amorphous InGaZnO4 (cooled at 3 K/ps), Ga atom (bonded to 4 O; 3.95 Å from the defect) at an O vacancy holding one H (charge -1; as H on metal; the missing O was bonded to 2 Ga and 1 Zn; nearest metals Zn at 1.4 Å, Ga at 1.4 Å, Ga at 2.0 Å, Zn at 3.4 Å and Zn at 3.7 Å); HSE06 on r²SCAN geometries (remark: such values missed their lab check; a learned potential made the glass; it may ionize in a larger cell; metals trap two of the electrons, and in HSE06 such forms are almost never as stable as charge +1); nuclear quadrupole coupling constant C_Q of ⁷¹Ga: -9.3 MHz